{"compound": "Pd7PtGe4Si4", "space_group": "Cm, monoclinic", "system": "small pair separation", "method": "MACE-MPA-0 (machine-learned potential)", "pair binding energy (negative = bound) [eV]": -0.169}
{"compound": "B24C5As", "space_group": "P1, triclinic", "system": "small pair separation", "method": "PBEsol", "remark": "doubtful: the reference from which the result counts may be unsound", "pair binding energy (negative = bound) [eV]": 0.500}
{"compound": "In2AlGa5As6Sb2", "space_group": "P3m1, trigonal", "system": "middle dopant–dopant configuration", "method": "r²SCAN", "pair binding energy (negative = bound) [eV]": -0.159}
{"compound": "La6In2Au10Ag3Ga9", "space_group": "C2", "system": "middle pair", "method": "HSE03", "remark": "doubtful: it includes the strain energy of another functional's geometry", "pair binding energy (negative = bound) [eV]": 0.170}
{"compound": "Zr6NiSi5", "space_group": "P-1, triclinic", "system": "distant pair", "method": "r²SCAN", "remark": "doubtful", "pair binding energy (negative = bound) [eV]": 0.115}
{"compound": "In3Ga6As8Te", "space_group": "Cm, monoclinic", "system": "small pair separation", "method": "CHGNet 0.3.0+D3(BJ) (machine-learned potential)", "pair binding energy (negative = bound) [eV]": 0.060}
{"compound": "ZnIn5As5Sb", "space_group": "C2", "system": "close pair", "method": "r²SCAN", "remark": "doubtful: the reference from which the result counts may be unsound", "pair binding energy (negative = bound) [eV]": 0.005}
{"compound": "Cu4Zn2Sn2CSe7", "space_group": "Cm, monoclinic", "system": "distant pair", "method": "PET-OMAD-S (machine-learned potential)", "pair binding energy (negative = bound) [eV]": 0.008}
{"compound": "Y2Pd6PS7", "space_group": "Cm, monoclinic", "system": "small pair separation", "method": "r²SCAN", "remark": "doubtful", "pair binding energy (negative = bound) [eV]": -0.020}
{"compound": "Ta4Ir4Al7Pb", "space_group": "Fmm2, orthorhombic", "system": "small pair separation", "method": "HSE06", "remark": "doubtful: it includes the strain energy of another functional's geometry", "pair binding energy (negative = bound) [eV]": -0.210}
{"compound": "Sc2Mo2Cr7Co", "space_group": "Pm, monoclinic", "system": "distant pair", "method": "TM", "remark": "doubtful: it includes the strain energy of another functional's geometry", "pair binding energy (negative = bound) [eV]": -0.123}
{"compound": "Mg11MnB4N12", "space_group": "Cm, monoclinic", "system": "small pair separation", "method": "r²SCAN+rVV10", "remark": "doubtful: the reference from which the result counts may be unsound", "pair binding energy (negative = bound) [eV]": -0.680}
{"compound": "Zr5TaAsN5", "space_group": "Cm, monoclinic", "system": "small pair separation", "method": "HSE06", "remark": "doubtful: it includes the strain energy of another functional's geometry", "pair binding energy (negative = bound) [eV]": -1.341}
{"compound": "Al2Fe25", "space_group": "I4/mmm, tetragonal", "system": "middle dopant–dopant configuration", "method": "CHGNet 0.3.0 (machine-learned potential)", "remark": "doubtful: the cells may differ in a second way, such as a distortion that only some of them made, so their differences needn't come from the stated change", "pair binding energy (negative = bound) [eV]": -0.073}
{"compound": "Fe25Ir2", "space_group": "R3m, rhombohedral", "system": "distant pair", "method": "r²SCAN", "remark": "doubtful: it includes the strain energy of another functional's geometry", "pair binding energy (negative = bound) [eV]": 1.171}
{"compound": "Ga8BiSe7", "space_group": "P-3m1, trigonal", "system": "middle dopant–dopant configuration", "method": "LDA", "remark": "doubtful: it includes the strain energy of another functional's geometry", "pair binding energy (negative = bound) [eV]": -0.152}